First-principles data

[LDA] Pd₅AuIn₆ in P2/m, neutral carbon at an interstitial site (Cᵢ), 24-atom supercell, referenced to the pure elements (remark: doubtful: it includes the strain energy of another functional's geometry): formation enthalpy = 3.70 eV
[r²SCAN] Ba₂ScHfO₆ in Fm3̄m, neutral barium vacancy (V_Ba), 30-atom supercell, referenced to the pure elements: formation enthalpy = 10.24 eV
[r²SCAN] NbWAlC in P3̄m1, neutral carbon vacancy (V_C) (next to 6 W), 32-atom supercell, referenced to the pure elements: formation enthalpy = -0.38 eV
[PET-OMAD-S (machine-learned potential)] Ta2O5 in Cmmm, neutral Ti interstitial, 28-atom cell, from the pure elements: formation enthalpy = 0.47 eV
[optPBE-vdW] Ta2NbNi3Al6 in Cm, neutral Nb-on-Al antisite (site 1 of 6), 36-atom cell, from the pure elements: formation enthalpy = 0.12 eV
[vdW-DF2] La₈Ir₃Te₄Se in R3̄m, neutral interstitial lanthanum (Laᵢ), 32-atom supercell, referenced to the pure elements (remark: doubtful: it includes the strain energy of another functional's geometry): formation enthalpy = 4.73 eV
[r2SCAN+SOC] Sc₂IrPd₃Si₄ in P4̄m2, neutral silicon vacancy (V_Si) (site 2 of 3), 40-atom supercell, referenced to the pure elements (remark: doubtful: it includes the strain energy of another functional's geometry): formation enthalpy = 1.08 eV
[r2SCAN+D3(BJ)] Hf₄S₂Se₅Te in Pm, neutral selenium vacancy (V_Se) (site 2 of 5), 48-atom supercell, referenced to the pure elements (remark: doubtful): formation enthalpy = 3.90 eV
[PBEsol] Ra₂CaPtO₆ in Fm3̄m, neutral interstitial oxygen (Oᵢ), 40-atom supercell, referenced to the pure elements: formation enthalpy = 2.90 eV
[PBEsol+D3(BJ)] Sb₂SSeTe in P1, neutral tellurium vacancy (V_Te) (site 1 of 3), 30-atom supercell, referenced to the pure elements (remark: doubtful: it includes the strain energy of another functional's geometry): formation enthalpy = 1.71 eV
[r²SCAN] TaCuGe in Pnma, neutral Ge vacancy, 24-atom cell, from the pure elements: formation enthalpy = 2.04 eV
[BLYP] NaCuMnSe2 in Cm, neutral Se interstitial, 30-atom cell, from the pure elements (remark: doubtful: it includes the strain energy of another functional's geometry): formation enthalpy = 3.20 eV